Computed values

ZrSiO4 (space group Cmmm)
functional: WC
calculated band gap: 1.4 eV
experiment: ZrSiO4 (amorphous): band gap = 6.0 eV